Simulation summary

- Mg3BN3 (magnesium boron nitride) [P4/mmm, No. 123], (001)-plane biaxial strain: +3%: PBEsol strain energy per atom 14.91 meV atom⁻¹, average in-plane stress (tensile positive) 7.035 GPa
- strontium calcium gallium nitride Sr2CaGaN3 [P4/mmm, No. 123], strained +3.6% in shear between [110] and [001]: SOGGA (remark: without LO-TO splitting) highest optical phonon frequency at Γ 806 cm-1